With DFT-PBEsol, we obtain for Fe2LaAsN (Cmcm) a density of states within about 0.4 eV of the Fermi energy of 0.738 states/eV per atom.

Calculations on Ni substituting for Au (next to 1 Au, 4 Bi, 4 Cu and 1 Sn) in Au2Cu2SnBi (I4mm) (1 in 10) with DFT (LDA) yield a density of states within about 0.4 eV of the Fermi energy of 0.352 states/eV per atom.

Calculations on TiZnIn2 (P4/mmm) with HSEsol yield a density of states within about 0.4 eV of the Fermi energy of 0.270 states/eV per atom.

With r2SCAN+D3(BJ), we obtain for a substitutional Ga impurity at the Ta site (Ga_Ta) in 1T-TaS2 (1 in every 9 substituted) a density of states within about 0.4 eV of the Fermi energy of 0.406 states/eV per atom.